crystal & space group & functional & result \\
\hline
SnNdLi & P6$_3$mc, no. 186 & DFT (r2SCAN) & average vibrational frequency of the lithium atoms 321 cm⁻¹; average vibrational frequency of the neodymium atoms 91 cm⁻¹; average vibrational frequency of the tin atoms 102 cm⁻¹ \\
AgYTeSe & Cmm2, no. 35 & r2SCAN+rVV10 & average vibrational frequency of the silver atoms 67 cm⁻¹; average vibrational frequency of the yttrium atoms 130 cm⁻¹; average vibrational frequency of the tellurium atoms 108 cm⁻¹; average vibrational frequency of the selenium atoms 130 cm⁻¹ \\
GeVO$_4$ & Cmmm, no. 65 & r2SCAN+U & average vibrational frequency of the germanium atoms 270 cm⁻¹; average vibrational frequency of the vanadium atoms 312 cm⁻¹; average vibrational frequency of the oxygen atoms 498 cm⁻¹ \\
CdHg$_2$Te$_2$S & Cmc2$_1$, no. 36 & r2SCAN+rVV10 & average vibrational frequency of the mercury atoms 58 cm⁻¹; average vibrational frequency of the cadmium atoms 94 cm⁻¹; average vibrational frequency of the tellurium atoms 109 cm⁻¹; average vibrational frequency of the sulfur atoms 237 cm⁻¹ \\
chalcopyrite InGaP2 & I-42d & DFT (r2SCAN) & average vibrational frequency of the indium atoms 124 cm⁻¹; average vibrational frequency of the gallium atoms 175 cm⁻¹; average vibrational frequency of the phosphorus atoms 305 cm⁻¹ \\
silicon diselenide (SiSe$_2$) & P2$_1$/c, no. 14 & r2SCAN+rVV10 & average vibrational frequency of the silicon atoms 368 cm⁻¹; average vibrational frequency of the selenium atoms 143 cm⁻¹ \\
MgScO(BO3) & Pnma & DFT (r2SCAN) & average vibrational frequency of the magnesium atoms 314 cm⁻¹; average vibrational frequency of the scandium atoms 291 cm⁻¹; average vibrational frequency of the boron atoms 902 cm⁻¹; average vibrational frequency of the oxygen atoms 493 cm⁻¹ \\
lithium superoxide (LiO$_2$) & Pbca, no. 61 & DFT (r2SCAN) & average vibrational frequency of the lithium atoms 315 cm⁻¹; average vibrational frequency of the oxygen atoms 377 cm⁻¹ \\
SrVTeO6 & #149 & DFT (r2SCAN) & average vibrational frequency of the strontium atoms 120 cm⁻¹; average vibrational frequency of the vanadium atoms 314 cm⁻¹; average vibrational frequency of the tellurium atoms 239 cm⁻¹; average vibrational frequency of the oxygen atoms 446 cm⁻¹ \\
hexagonal chromium disilicide & - & DFT (r2SCAN) & average vibrational frequency of the chromium atoms 307 cm⁻¹; average vibrational frequency of the silicon atoms 347 cm⁻¹ \\
Ca$_7$H$_{12}$Cl$_2$ & P$\bar{6}$, no. 174 & DFT (r2SCAN) & average vibrational frequency of the calcium atoms 188 cm⁻¹; average vibrational frequency of the hydrogen atoms 892 cm⁻¹; average vibrational frequency of the chlorine atoms 167 cm⁻¹ \\
HfTe5 & Cmcm & r2SCAN+rVV10 & average vibrational frequency of the hafnium atoms 120 cm⁻¹; average vibrational frequency of the tellurium atoms 101 cm⁻¹ \\